optB88-vdW//rev-vdW-DF2 run on bond-breaking step MoO₂Cl₂* → MoOCl₂* + O* on hydrogen-precovered molybdenum (110), 10.7 H nm⁻², 1.12 nm² cell (remark: the same calculation in rev-vdW-DF2 missed its lab check on clean surfaces' barriers; the layer rearranges into a higher form than its reference, and a lower one may exist; it may split as it lands) finished: activation barrier from the adsorbed reactant = 0.22 eV
r2SCAN+rVV10//rev-vdW-DF2 run on reaction Ru(Me-amd)2(CO)2* → Ru(Me-amd)(CO)2* + Me-amd* on Ru(10-15), Me-amd: N,N'-dimethylacetamidinate (remark: the same calculation in rev-vdW-DF2 missed its lab check) finished: activation barrier from the adsorbed reactant = 0.12 eV, energy of the transition state relative to the gas-phase reactant = -6.32 eV
RPBE//rev-vdW-DF2 run on elementary step PFO* + * → PO* + F* on Rh(211) finished: activation barrier from the adsorbed reactant = 0.65 eV
rev-vdW-DF2 run on H abstraction from adsorbed cyclo[CCHCHCHCHCH] giving adsorbed cyclo[CCCHCHCHCH] and adsorbed H on Ru/Si-terminated CsCl-type RuSi(110) (remark: this method missed its lab check) finished: activation barrier from the adsorbed reactant = 0.93 eV
rev-vdW-DF2 run on loss of one F atom from adsorbed AlH(CH₃)₂F to the surface, forming AlH(CH₃)₂* and F*, on Al-terminated RuAl(100) (remark: this method missed its lab check) finished: activation barrier from the adsorbed reactant = 0.53 eV
RPBE//rev-vdW-DF2 run on surface reaction Ta(NH)Br(ads) → Ta(HBr)N(ads) on N-terminated ε-TaN(101̄1) finished: activation barrier from the adsorbed reactant = 3.02 eV
RPBE//rev-vdW-DF2 run on dissociation AlH₂(Me-amd)* → AlH₂* + Me-amd* on the Ir(111) surface, Me-amd: N,N'-dimethylacetamidinate (remark: a bond is so stretched that an adsorbate may be little more than its pieces) finished: activation barrier from the adsorbed reactant = 1.53 eV
rev-vdW-DF2 run on reaction Mo((CH3)3CN)2(N(CH3)2)2(NH)* → Mo((CH3)3CN)2(N(CH3)2)2* + NH* on Mo/N-terminated β-Mo2N(001) (remark: this method missed its lab check) finished: activation barrier from the adsorbed reactant = 0.55 eV
optB88-vdW//rev-vdW-DF2 run on loss of SiCl from cyclo[CH(SiCl)CHCHCHCH](a) to give Cp(a) + SiCl(a) on δ-phase Ni₂Si (Ni-terminated (100) surface, cell edges b < a < c) (remark: the same calculation in rev-vdW-DF2 missed its lab check) finished: activation barrier from the adsorbed reactant = 0.58 eV
RPBE//rev-vdW-DF2 run on reaction Al(CH3CH(CH2)CH3)(acac)* → Al(acac)* + CH3CH(CH2)CH3* on Al-terminated θ-CuAl2(001), acac: acetylacetonate finished: activation barrier from the adsorbed reactant = 1.23 eV
optB88-vdW//rev-vdW-DF2 run on cleavage of iodine from surface-bound WO₂I, with WO₂ and I both staying adsorbed, on tetragonal WSi₂(112) terminated by silicon (remark: the same calculation in rev-vdW-DF2 missed its lab check) finished: activation barrier from the adsorbed reactant = 0.17 eV
optB88-vdW//rev-vdW-DF2 run on Al–I scission in adsorbed Al(CH₃CH(CH₂)CH₃)2I yielding surface-bound Al(CH₃CH(CH₂)CH₃)2 and I fragments on Al-terminated γ-TiAl(110) (remark: the same calculation in rev-vdW-DF2 missed its lab check; only an estimate, as no saddle converged) finished: activation barrier from the adsorbed reactant = 0.04 eV, energy of the transition state relative to the gas-phase reactant = -1.55 eV
optB88-vdW//rev-vdW-DF2 run on the reaction CH3NH* → CH3* + NH* on Cu(111) (remark: the same calculation in rev-vdW-DF2 missed its lab check) finished: activation barrier from the adsorbed reactant = 1.68 eV
rev-vdW-DF2 run on the reaction SiF3I* → SiF2I* + F* on Si-terminated NiSi2(111) (remark: this method missed its lab check; the path may rise further; only an estimate, as no saddle converged) finished: activation barrier from the adsorbed reactant = 0.46 eV, energy of the transition state relative to the gas-phase reactant = 0.13 eV
rev-vdW-DF2 run on the reaction CF3* → CF2* + F* on Co(0001) (remark: this method missed its lab check) finished: activation barrier from the adsorbed reactant = 0.20 eV
rev-vdW-DF2 run on OH_ads → H_ads + O_ads on CoSi(100), Co/Si-terminated (remark: this method missed its lab check) finished: activation barrier from the adsorbed reactant = 1.15 eV
rev-vdW-DF2 run on the reaction cyclo[C(CH2)CHCHCHCH]* → cyclo[C(CH2)CCHCHCH]* + H* on Al/Sc-terminated Al3Sc(111) (remark: this method missed its lab check) finished: activation barrier from the adsorbed reactant = 1.52 eV, energy of the transition state relative to the gas-phase reactant = -0.97 eV
rev-vdW-DF2 run on reaction CH* → C* + H* on Si-terminated C54-TiSi2(111) (remark: this method missed its lab check) finished: activation barrier from the adsorbed reactant = 1.12 eV
r2SCAN+rVV10//rev-vdW-DF2 run on loss of one N atom from adsorbed CH₃N to the surface, forming CH₃* and N*, on Al-terminated Al₃Ta(110) (remark: the same calculation in rev-vdW-DF2 missed its lab check) finished: activation barrier from the adsorbed reactant = 2.22 eV
RPBE//rev-vdW-DF2 run on elementary step Ti(CH₂)(CH₃)* + * → Ti(CH₃)* + CH₂* on Al-terminated Al₃Ti(110) (remark: the saddle has no imaginary mode on a rigid slab) finished: activation barrier from the adsorbed reactant = 0.79 eV
optB88-vdW//rev-vdW-DF2 run on reaction Ti(NH3)(Cp)* → Ti(NH3)* + (Cp)* on N/Ti-terminated TiN(100) (remark: the same calculation in rev-vdW-DF2 missed its lab check) finished: activation barrier from the adsorbed reactant = 1.87 eV
rev-vdW-DF2 run on elementary step SiHCl* + * → SiH* + Cl* on Ni(111) (remark: this method missed its lab check) finished: activation barrier from the adsorbed reactant = 0.11 eV
r2SCAN+rVV10//rev-vdW-DF2 run on reaction CH2C* → CH2* + C* on Ni/Si-terminated NiSi(010) (axes b < a < c) (remark: the same calculation in rev-vdW-DF2 missed its lab check) finished: activation barrier from the adsorbed reactant = 1.94 eV
r2SCAN+rVV10//rev-vdW-DF2 run on COH* → CO* + H* on Al/Rh-terminated RhAl(110) (remark: the same calculation in rev-vdW-DF2 missed its lab check) finished: activation barrier from the adsorbed reactant = 0.90 eV
rev-vdW-DF2 run on Rh(CH₂CHCH₂)_ad → Rh(CH₂CCH₂)_ad + H_ad on RhSi(011) (MnP-type, Si-terminated, axes b < a < c) (remark: this method missed its lab check; the barrier may be too low, as DFT didn't follow the whole path) finished: activation barrier from the adsorbed reactant = 1.50 eV
optB88-vdW//rev-vdW-DF2 run on the reaction CH3C(CH2)NCCH3* → CH3C(CH)NCCH3* + H* on Si-terminated CoSi2(111) (remark: the same calculation in rev-vdW-DF2 missed its lab check) finished: activation barrier from the adsorbed reactant = 0.51 eV
rev-vdW-DF2 run on the reaction SiF2I2* → SiFI2* + F* on Si-terminated hexagonal MoSi2(10-11) (remark: this method missed its lab check) finished: activation barrier from the adsorbed reactant = 0.82 eV, energy of the transition state relative to the gas-phase reactant = 0.27 eV
rev-vdW-DF2 run on SiF₂(CH₃)₂* fragmentation step giving SiF₂CH₃* + CH₃* on an W(110) slab (remark: this method missed its lab check; the saddle is mainly another motion than the bond's breaking) finished: activation barrier from the adsorbed reactant = 0.63 eV, energy of the transition state relative to the gas-phase reactant = 0.20 eV
RPBE//rev-vdW-DF2 run on elementary step SiClN(CH₃)₂* + * → N(CH₃)₂* + SiCl* on Si-terminated Mo₃Si(110) finished: activation barrier from the adsorbed reactant = 0.62 eV
RPBE//rev-vdW-DF2 run on ligand dissociation step Al[MeC(NiPr)2](CH₃)₂* → Al(CH₃)₂* + MeC(NiPr)2* on the Al/Co-terminated (110) facet of CoAl, iPr-amd: N,N'-diisopropylacetamidinate (remark: the reactant is unbound in this method, so this means little) finished: activation barrier from the adsorbed reactant = 0.01 eV